Simulation summary

- gaseous PO(OMe)⁻, doublet, anion of: methoxooxophosphorus: ωB97X-D3(BJ) zero-point energy 1.220 eV, lowest harmonic wavenumber 117 cm-1, highest harmonic wavenumber 3078 cm-1
- amorphous SiO2 with 4.1 OH per nm², reaction O-H* + HfCl4 → O-HfCl3* + HCl at a full inhibitor layer of butylphosphonic acid (bound by BuPO3H2 + OH* → PC4H10O3* + H2O; 3.4 per nm²), 1.45 nm² cell, gas at 10 Pa: transition-state theory on r2SCAN+rVV10 (remark: not checked against measurements; an unconfirmed saddle; one patch of a glass that a learned potential made; the slab has a lower form; with estimated vibrations) log10 of the prefactor of the reaction from the adsorbed state in s⁻¹ (250 °C) 12.3, log10 of the rate constant of the reaction from the adsorbed state in s⁻¹ (250 °C) -11.4
- wet-etch step in which NH₃ in water breaks the Si-O bond of the SiO₂ cluster model Si(OH)₂F-OSi(OH)₃, 3 extra explicit H2O, [etchant] = 1 M, associative alternative to the lowest pathway found: ωB97M-V/SMD//B3LYP-D4 (remark: this method missed its lab check) Gibbs energy barrier at 25 °C (largest rise from the reactants or any minimum reached first) 103.0 kJ/mol
- clean W(100), one impact of a neutral 8 eV He atom, incident along the normal, on a line that passes 1.27 Å from W at the top and 1.01 Å from W 1.5 Å below the top, slab at 0 K, at the moment of the greatest force on the projectile: r2SCAN+rVV10 on r2SCAN geometries (remark: not checked against measurements; one trajectory, not a mean) potential energy (relative to the slab at rest and the projectile far away) 4.36 eV
- Sc-doped polar orthorhombic Hf₀.₅Zr₀.₅O₂ (Pca2₁) with Sc on 6.25% of cation sites and charge-compensating vacancies on 1.56% of O sites, one Hf₁₅Zr₁₅Sc₂O₆₃ quasi-random supercell as a single-domain (111) film, equibiaxial strain of +1%, Voigt axes set with 1 on the long axis and 3 on the polarization vector counted from the fluorite structure: PBEsol (remark: not checked against measurements) piezoelectric constant d33,f of a clamped film (along its normal) -0.72 pm/V
- amorphous In-Ga-Zn oxide (In:Ga:Zn = 2:1:1), Ga atom (bonded to 4 O; 3.51 Å from the defect) at interstitial H (charge +1; as a hydroxyl; nearest metals Zn at 2.5 Å, In at 2.7 Å, In at 2.8 Å, In at 3.2 Å and In at 3.2 Å): LAK on r2SCAN geometries (remark: such values missed their lab check; a learned potential made the glass) quadrupole coupling C_Q of ⁷¹Ga 11.7 MHz
- monoclinic (P21/c) Hf0.5Zr0.5O2 with Mg on 3.12% of the cation sites and compensating vacancies on 1.56% of the O sites, clamped to the polar phase's (001) plane at +1% biaxial strain, in its own lowest orientation, one quasi-random Zr16Hf15MgO63 cell: r2SCAN+rVV10 density 7.714 g/cm³, effective polar phonon frequency 338 cm-1
- monoclinic (P21/c) HfO2 with Ca on 3.12% of the cation sites and compensating vacancies on 1.56% of the O sites, clamped to the polar phase's (001) plane at 0% biaxial strain, in its own lowest orientation, one quasi-random Hf31CaO63 cell: r2SCAN+rVV10 (remark: not checked against measurements) energy relative to the polar Pca21 film -32.1 meV per formula unit
- HfO₂ (Pca2₁) doped with Sn at 6.25% of the cation sublattice, one Hf₃₀Sn₂O₆₄ quasi-random supercell as a single-domain (001) film, equibiaxial strain of -2%, Voigt axes set with 1 on the long axis and 3 on the polarization vector counted from the fluorite structure: r2SCAN+rVV10 (remark: not checked against measurements) elastic constant C11 473 GPa, elastic constant C22 426 GPa, elastic constant C33 437 GPa, elastic constant C23 155 GPa, elastic constant C13 142 GPa, elastic constant C12 205 GPa
- [Sr(NO₃)(H₂O)₈]⁺ dissolved in water, capped square antiprismatic, singlet, ligand bound by 1 O; ligand, in any protonation state: nitrate: ωB97M-V/SMD//B3LYP-D4 with no outer waters intrinsic atomic orbital charge on Sr 1.77 e, intrinsic atomic orbital charge on the NO3 ligand -0.88 e, mean intrinsic atomic orbital charge per water ligand 0.01 e, intrinsic atomic orbital charge on the most positive H 0.423 e
- GaAl7N8 [Cm], interstitial Co, an ordered alloy: G₀W₀@r2SCAN + r2SCAN relaxation energies (remark: a lower state may be missing; less sure for a partly filled d or f shell; the host's gap may be too narrow; not converged with the cell's size; not checked against measurements) transition level above valence band (0/-1) 4.67 eV
- reduced-density amorphous InGaZnO₄ (ρ = 4.75 g cm⁻³), O atom (neighbours Ga at 1.91 Å (which has 4 O), Zn at 2.02 Å (4 O), In at 2.18 Å (4 O), In at 2.21 Å (5 O); 3.13 Å from the defect) at an O vacancy holding one H (charge 0; as H on metal; the missing O was bonded to 1 In, 1 Ga and 1 Zn; nearest metals In at 1.7 Å, Zn at 2.2 Å, Zn at 3.2 Å, In at 3.4 Å and Ga at 3.4 Å): HSE06 on r2SCAN geometries (remark: a learned potential made the glass; this form is never the stable one in HSE06) net s spin on the atom (in its PAW sphere) 0.007 electrons, net p spin on the atom (in its PAW sphere) 0.054 electrons
- hexagonal La2O3 [P-3m1], N migration by the interstitial mechanism, path: the lowest for long-range travel within one plane, charge -3: HSE06 (remark: not checked against measurements) migration barrier 1.09 eV, migration volume (positive if pressure raises the barrier) 20.0 Å³, slope of the migration barrier with tensile biaxial strain in the (001) plane 65 meV/%, slope of the migration barrier with tensile strain under uniaxial stress along [100] (minimum over orientations) -48 meV/%, slope of the migration barrier with tensile strain under uniaxial stress along [100] (maximum over orientations) 59 meV/%
- interstitial hydrogen in amorphous indium gallium zinc oxide (In:Ga:Zn = 4:2:3), number of atoms: 168, sample index: 3: DD-PBE0 + transition-state theory with r2SCAN prefactors (remark: a learned potential made the glass; the activation energy is too high, to judge by measurements; corrected for the glass's own relaxation) activation energy of the defect's diffusivity (charge +1, 100 to 400 °C) 1.34 eV, log10 of the diffusivity's Arrhenius prefactor in cm²/s (charge +1, 100 to 400 °C) -0.8
- gaseous ZnMe(SH), name: methyl(sulfanyl)zinc: binary-encounter-Bethe (BEB) theory on Hartree-Fock orbitals with an ωB97M-V threshold (remark: not checked against measurements) peak total electron-impact ionization cross section 9.88 Å², electron energy at the peak of the ionization cross section 70 eV
- amorphous indium gallium zinc oxide with an atomic ratio of In:Ga:Zn = 1:3:2, Ga atom (neighbours O at 1.82, 1.82 and 1.83 Å; nearest metal Zn at 2.84 Å; 1.92 Å from the defect) with the most spin in its sphere at an O vacancy (charge +1; the missing O was bonded to 2 Ga and 1 Zn; nearest metals Ga at 1.8 Å, Ga at 1.9 Å, Zn at 2.7 Å, Ga at 3.5 Å and Zn at 3.6 Å): HSE06 on r2SCAN geometries (remark: a learned potential made the glass; this form is never the stable one in HSE06) net s spin on the atom (in its PAW sphere) 0.052 electrons, net p spin on the atom (in its PAW sphere) 0.080 electrons, net d spin on the atom (in its PAW sphere) 0.012 electrons